According to rev-vdW-DF2, the band of the O-H stretch of hydrogen-bonded OH bonded to Si (one mode per cell) at the reacting site before the step Hf-O-H* + Hf(NMe2)4 → Hf-O-Hf(NMe2)3* + HNMe2 (earlier: HfCl4 binds at O-H and loses Cl as HCl, then H2O replaces the grafted group's Cl with OH, releasing HCl (three times)) on alpha-cristobalite SiO$_2$ (101) surface carrying 4.9 × 10¹⁴ single silanols/cm² (cell area 1.6 nm²) has an average interatomic distance in the bonds that stretch of 0.994 Å.